formula  case  method  remark  ΔE_uptake of the ligand [eV]
HfF4(100) with a single extra HfF4 formula unit  reaction Hf(NMe2)* + F* + Ga(NMe2)3(g) → Hf(NMe2)2* + GaF(NMe2)2(g) at the added Hf atom (originally bonded to 6 F), simulation cell with a 1.52 nm² cross-section parallel to the surface  r²SCAN+rVV10  not checked against measurements  0.37